| Compound | Case | Theory | Remark | Result |
|---|---|---|---|---|
| In-Ga-Zn oxide (amorphous, 3:1:1 metal atomic ratio) | O atom (bonded to 1 In, 2 Ga and 1 Zn; 2.73 Å from the defect) at an O vacancy holding one H (charge +1; as H on metal; the missing O was bonded to 2 In, 1 Ga and 1 Zn; nearest metals Ga at 1.7 Å, In at 2.2 Å, In at 2.3 Å, Zn at 2.7 Å and Ga at 3.2 Å) | HSE06 on r²SCAN geometries | such values missed their lab check; a learned potential made the glass; includes a lasting rearrangement of the glass | C_Q (e²qQ/h) of ¹⁷O -4.03 MHz |
| amorphous In-Ga-O with In:Ga = 1:1 | O atom (bonded to 3 In and 1 Ga; 2.85 Å from the defect) at an O vacancy holding two H (charge 0; as two H on metals; the missing O was bonded to 3 Ga; nearest metals Ga at 1.6 Å, Ga at 2.1 Å, Ga at 2.4 Å, In at 3.3 Å and Ga at 3.4 Å) | HSE06 on r²SCAN geometries | such values missed their lab check; a learned potential made the glass; includes a lasting rearrangement of the glass | C_Q (e²qQ/h) of ¹⁷O 3.00 MHz |
| amorphous In-Ga oxide (In:Ga = 1:2) | O atom (bonded to 1 In and 2 Ga at 1.81 to 2.19 Å), defect-free, quenched sample 8 | r²SCAN | such values missed their lab check; a learned potential made the glass | C_Q (e²qQ/h) of ¹⁷O 5.67 MHz; quadrupole asymmetry parameter η 0.35 |
| amorphous In-Zn-O with In:Zn = 1:5 | O atom (bonded to 2 In and 2 Zn; 3.01 Å from the defect) at an O vacancy holding one H (charge -1; as H on metal; the missing O was bonded to 2 In and 2 Zn; nearest metals Zn at 1.8 Å, In at 2.3 Å, In at 2.4 Å, Zn at 2.7 Å and Zn at 3.6 Å) | r²SCAN | such values missed their lab check; a learned potential made the glass; it may ionize in a larger cell; metals trap two of the electrons, and in HSE06 such forms are almost never as stable as charge +1; the sign means little, as η is near 1 | C_Q (e²qQ/h) of ¹⁷O 2.15 MHz; quadrupole asymmetry parameter η 1 |
| amorphous In-Ga-O with In:Ga = 1:5 | O atom (bonded to 3 Ga; 2.38 Å from the defect) at an O vacancy holding two H (charge 0; as two H on metals; the missing O was bonded to 3 Ga; nearest metals Ga at 1.9 Å, Ga at 1.9 Å, Ga at 2.1 Å, Ga at 3.1 Å and Ga at 3.6 Å) | r²SCAN | such values missed their lab check; a learned potential made the glass | C_Q (e²qQ/h) of ¹⁷O 6.07 MHz; quadrupole asymmetry parameter η 0.23 |
| amorphous In-Ga-Zn oxide (In:Ga:Zn = 2:1:2) | O atom (bonded to 3 In at 2.04 to 2.14 Å), defect-free, quenched sample 5 | HSE06 on r²SCAN geometries | such values missed their lab check; a learned potential made the glass | C_Q (e²qQ/h) of ¹⁷O 2.48 MHz |
| amorphous Ga-Zn-O with Ga:Zn = 2:1 | O atom (bonded to 3 Ga; 3.86 Å from the defect) at interstitial H (charge -1; as a hydroxyl; nearest metals Ga at 2.4 Å, Zn at 2.5 Å, Zn at 2.7 Å, Ga at 3.2 Å and Ga at 3.2 Å) | LAK on r²SCAN geometries | such values missed their lab check; a learned potential made the glass; metals trap two of the electrons | C_Q (e²qQ/h) of ¹⁷O 6.48 MHz |
| In-Ga-Zn oxide (amorphous, 2:1:3 metal atomic ratio) | O atom (bonded to 2 In, 1 Ga and 1 Zn; 2.78 Å from the defect) at an O vacancy (charge +2; the missing O was bonded to 2 In and 1 Zn; nearest metals In at 2.3 Å, In at 2.5 Å, Zn at 2.8 Å, Ga at 2.9 Å and Ga at 3.0 Å) | r²SCAN | such values missed their lab check; a learned potential made the glass | C_Q (e²qQ/h) of ¹⁷O 4.48 MHz; quadrupole asymmetry parameter η 0.77 |
| amorphous In-Zn-O with In:Zn = 1:3 | O atom (bonded to 1 In and 3 Zn; 3.33 Å from the defect) at an O vacancy (charge 0; the missing O was bonded to 4 Zn; nearest metals Zn at 1.2 Å, Zn at 1.5 Å, Zn at 2.6 Å, Zn at 3.0 Å and Zn at 3.0 Å) | LAK on r²SCAN geometries | such values missed their lab check; a learned potential made the glass; it may ionize in a larger cell; includes a lasting rearrangement of the glass | C_Q (e²qQ/h) of ¹⁷O 2.13 MHz |
| amorphous In-Zn oxide (In:Zn = 2:1) | O atom (bonded to 2 In and 1 Zn; 2.59 Å from the defect) at interstitial H (charge +1; as a hydroxyl; nearest metals Zn at 2.4 Å, In at 2.8 Å, In at 2.8 Å, In at 2.9 Å and In at 3.2 Å) | HSE06 on r²SCAN geometries | such values missed their lab check; a learned potential made the glass | C_Q (e²qQ/h) of ¹⁷O 2.94 MHz |
| In-Ga-Zn oxide (amorphous, 1:4:1 metal atomic ratio) | O atom (bonded to 1 In and 2 Ga; 2.93 Å from the defect) at an O vacancy holding two H (charge +2; as one H on metal and a hydroxyl; the missing O was bonded to 1 In, 1 Ga and 1 Zn; nearest metals Ga at 2.0 Å, In at 2.2 Å, Zn at 2.2 Å, Ga at 3.2 Å and Ga at 3.8 Å) | r²SCAN | such values missed their lab check; a learned potential made the glass | C_Q (e²qQ/h) of ¹⁷O 5.85 MHz; quadrupole asymmetry parameter η 0.09 |
| amorphous Ga-Zn-O with Ga:Zn = 1:2 | O atom (bonded to 2 Ga and 2 Zn; 1.85 Å from the defect) at an O vacancy holding one H (charge -1; as H on metal; the missing O was bonded to 3 Ga; nearest metals Ga at 1.5 Å, Ga at 1.9 Å, Ga at 2.0 Å, Zn at 2.5 Å and Zn at 3.4 Å) | r²SCAN | such values missed their lab check; a learned potential made the glass; it may ionize in a larger cell; metals trap two of the electrons, and in HSE06 such forms are almost never as stable as charge +1 | C_Q (e²qQ/h) of ¹⁷O 2.67 MHz; quadrupole asymmetry parameter η 0.88 |
| In-Ga-Zn oxide (amorphous, 3:2:1 metal atomic ratio) | O atom (neighbours Ga at 1.83 Å (which has 4 O), In at 2.10 Å (6 O), In at 2.13 Å (6 O); 2.52 Å from the defect) at interstitial H (charge -1; as H on metal; nearest metals Ga at 1.7 Å, Zn at 1.7 Å, Ga at 2.4 Å, In at 2.9 Å and In at 2.9 Å) | r²SCAN | such values missed their lab check; a learned potential made the glass; usually not the lowest form at this charge | C_Q (e²qQ/h) of ¹⁷O 4.86 MHz; quadrupole asymmetry parameter η 0.75 |
| amorphous Ga-Zn-O with Ga:Zn = 1:5 | O atom (bonded to 4 Zn; 3.39 Å from the defect) at interstitial H (charge -1; as H on metal; nearest metals Zn at 1.7 Å, Zn at 1.7 Å, Zn at 2.2 Å, Zn at 2.8 Å and Zn at 3.4 Å) | r²SCAN | such values missed their lab check; a learned potential made the glass; usually not the lowest form at this charge | C_Q (e²qQ/h) of ¹⁷O -1.31 MHz; quadrupole asymmetry parameter η 0.75 |
| In-Ga-Zn oxide (amorphous, 1:1:2 metal atomic ratio) | O atom (bonded to 2 Ga and 1 Zn; 2.84 Å from the defect) at interstitial H (charge +1; as a hydroxyl; nearest metals Ga at 2.5 Å, Zn at 2.6 Å, Ga at 2.7 Å, In at 2.7 Å and In at 2.8 Å) | HSE06 on r²SCAN geometries | such values missed their lab check; a learned potential made the glass; includes a lasting rearrangement of the glass | C_Q (e²qQ/h) of ¹⁷O 5.32 MHz |
| amorphous In-Ga-O with In:Ga = 3:1 | O atom (bonded to 2 In and 1 Ga at 1.85 to 2.24 Å), defect-free, quenched sample 5 | HSE06 on r²SCAN geometries | such values missed their lab check; a learned potential made the glass | C_Q (e²qQ/h) of ¹⁷O 5.13 MHz |
| In-Ga-Zn oxide (amorphous, 10:1:1 metal atomic ratio) | O atom (bonded to 3 In and 1 Zn; 3.45 Å from the defect) at an O vacancy holding two H (charge +2; as one H on metal and a hydroxyl; the missing O was bonded to 2 In and 1 Ga; nearest metals Ga at 1.8 Å, In at 2.0 Å, In at 2.3 Å, In at 3.2 Å and In at 3.5 Å) | LAK on r²SCAN geometries | such values missed their lab check; a learned potential made the glass; the sign means little, as η is near 1 | C_Q (e²qQ/h) of ¹⁷O 2.24 MHz |
| In-Ga-Zn oxide (amorphous, 4:1:1 metal atomic ratio) | O atom (bonded to 3 In and 1 Zn; 3.23 Å from the defect) at an O vacancy holding one H (charge -1; as H on metal; the missing O was bonded to 3 In; nearest metals In at 2.0 Å, In at 2.1 Å, In at 2.3 Å, In at 3.1 Å and In at 3.3 Å) | r²SCAN | such values missed their lab check; a learned potential made the glass; metals trap two of the electrons, and in HSE06 such forms are almost never as stable as charge +1; includes a lasting rearrangement of the glass | C_Q (e²qQ/h) of ¹⁷O -2.41 MHz; quadrupole asymmetry parameter η 0.47 |
| In-Ga-Zn oxide (amorphous, 5:1:6 metal atomic ratio) | O atom (bonded to 2 In and 2 Zn at 1.92 to 2.52 Å), defect-free, quenched sample 7 | HSE06 on r²SCAN geometries | such values missed their lab check; a learned potential made the glass | C_Q (e²qQ/h) of ¹⁷O 3.79 MHz |
| a-Ga₂O₃ | O atom (bonded to 3 Ga; 3.53 Å from the defect) at interstitial H (charge -1; as a hydroxyl; nearest metals Ga at 2.5 Å, Ga at 2.5 Å, Ga at 2.7 Å, Ga at 2.9 Å and Ga at 3.1 Å) | r²SCAN | such values missed their lab check; a learned potential made the glass; metals trap two of the electrons | C_Q (e²qQ/h) of ¹⁷O 4.25 MHz; quadrupole asymmetry parameter η 0.64 |
| In-Ga-Zn oxide (amorphous, 2:3:1 metal atomic ratio) | O atom (bonded to 1 In, 1 Ga and 1 Zn; 2.77 Å from the defect) at an O vacancy holding two H (charge 0; as two H on metals; the missing O was bonded to 1 In and 2 Ga; nearest metals Ga at 2.0 Å, In at 2.1 Å, Ga at 2.5 Å, In at 3.0 Å and Ga at 3.4 Å) | r²SCAN | such values missed their lab check; a learned potential made the glass | C_Q (e²qQ/h) of ¹⁷O 3.21 MHz; quadrupole asymmetry parameter η 0.62 |
| amorphous In-Zn oxide (In:Zn = 1:1) | O atom (bonded to 1 In and 3 Zn at 1.96 to 2.11 Å), defect-free, quenched sample 6 | r²SCAN | such values missed their lab check; a learned potential made the glass | C_Q (e²qQ/h) of ¹⁷O 1.87 MHz; quadrupole asymmetry parameter η 0.22 |
| amorphous Ga-Zn oxide (Ga:Zn = 1:1) | O atom (bonded to 1 Ga and 2 Zn; 2.69 Å from the defect) at an O vacancy holding one H (charge -1; as H on metal; the missing O was bonded to 2 Ga and 1 Zn; nearest metals Ga at 1.4 Å, Ga at 2.0 Å, Zn at 2.0 Å, Ga at 3.3 Å and Ga at 3.5 Å) | r²SCAN | such values missed their lab check; a learned potential made the glass; metals trap two of the electrons; includes a lasting rearrangement of the glass | C_Q (e²qQ/h) of ¹⁷O 4.71 MHz; quadrupole asymmetry parameter η 0.83 |
| In-Ga-Zn oxide (amorphous, 2:1:1 metal atomic ratio) | O atom (bonded to 3 In and 1 Ga; 3.38 Å from the defect) at an O vacancy holding one H (charge -1; as H on metal; the missing O was bonded to 3 In and 1 Zn; nearest metals Zn at 1.7 Å, In at 1.9 Å, In at 2.0 Å, In at 2.4 Å and Ga at 3.7 Å) | HSE06 on r²SCAN geometries | such values missed their lab check; a learned potential made the glass; it may ionize in a larger cell; metals trap two of the electrons, and in HSE06 such forms are almost never as stable as charge +1 | C_Q (e²qQ/h) of ¹⁷O -2.17 MHz |
| amorphous In-Ga-Zn oxide (In:Ga:Zn = 1:3:2) | O atom (bonded to 1 In, 1 Ga and 1 Zn; 3.87 Å from the defect) at an O vacancy (charge 0; the missing O was bonded to 2 Ga and 2 Zn; nearest metals Zn at 1.5 Å, Ga at 1.5 Å, Zn at 2.3 Å, Ga at 2.3 Å and Ga at 3.5 Å) | r²SCAN | such values missed their lab check; a learned potential made the glass | C_Q (e²qQ/h) of ¹⁷O 6.69 MHz; quadrupole asymmetry parameter η 0.25 |
| In-Ga-Zn oxide (amorphous, 1:2:1 metal atomic ratio) | O atom (bonded to 1 In, 2 Ga and 1 Zn; 3.58 Å from the defect) at interstitial H (charge -1; as a hydroxyl; nearest metals In at 2.5 Å, Zn at 2.6 Å, In at 2.7 Å, In at 2.7 Å and Zn at 2.8 Å) | LAK on r²SCAN geometries | such values missed their lab check; a learned potential made the glass; it may ionize in a larger cell; metals trap two of the electrons, and in HSE06 such forms are almost never as stable as charge +1; includes a lasting rearrangement of the glass | C_Q (e²qQ/h) of ¹⁷O 2.70 MHz |
| amorphous Ga-Zn-O with Ga:Zn = 5:1 | O atom (bonded to 3 Ga; 3.20 Å from the defect) at an O vacancy with one H 2.4 Å away (charge -1; as H on metal; the missing O was bonded to 2 Ga and 1 Zn; the metals nearest to the vacant site are Ga at 1.5 Å, Zn at 1.7 Å, Ga at 2.1 Å, Ga at 2.6 Å and Ga at 2.9 Å) | LAK on r²SCAN geometries | such values missed their lab check; a learned potential made the glass; metals trap two of the electrons; the sign means little, as η is near 1 | C_Q (e²qQ/h) of ¹⁷O 4.23 MHz |
| amorphous In-Zn-O with In:Zn = 1:2 | O atom (bonded to 2 In and 2 Zn at 1.92 to 2.22 Å), defect-free, quenched sample 3 | r²SCAN | such values missed their lab check; a learned potential made the glass | C_Q (e²qQ/h) of ¹⁷O -1.50 MHz; quadrupole asymmetry parameter η 0.11 |
| amorphous In-Ga-O with In:Ga = 2:1 | O atom (bonded to 3 In and 1 Ga; 3.71 Å from the defect) at an O vacancy holding one H (charge -1; as H on metal; the missing O was bonded to 2 In and 1 Ga; nearest metals Ga at 1.8 Å, In at 2.0 Å, In at 2.4 Å, In at 3.4 Å and In at 3.5 Å) | LAK on r²SCAN geometries | such values missed their lab check; a learned potential made the glass; it may ionize in a larger cell; metals trap two of the electrons, and in HSE06 such forms are almost never as stable as charge +1; includes a lasting rearrangement of the glass; the sign means little, as η is near 1 | C_Q (e²qQ/h) of ¹⁷O 0.80 MHz |
| a-In₂O₃ | O atom (bonded to 4 In; 3.68 Å from the defect) at an O vacancy holding two H (charge +2; as one H on metal and a hydroxyl; the missing O was bonded to 4 In; nearest metals In at 2.0 Å, In at 2.3 Å, In at 2.4 Å, In at 2.9 Å and In at 4.0 Å) | LAK on r²SCAN geometries | such values missed their lab check; a learned potential made the glass | C_Q (e²qQ/h) of ¹⁷O 3.16 MHz |
| InGaZnO₄ (amorphous, low density, 5.53 g/cm³) | O atom (bonded to 1 In and 2 Ga; 3.82 Å from the defect) at two interstitial H from a split H2 (charge 0; as one H on metal and a hydroxyl; the metals nearest to either H are Zn at 1.7 Å, Zn at 1.7 Å, Zn at 2.3 Å, Ga at 2.4 Å and Ga at 2.6 Å) | LAK on r²SCAN geometries | such values missed their lab check; a learned potential made the glass | C_Q (e²qQ/h) of ¹⁷O 5.06 MHz |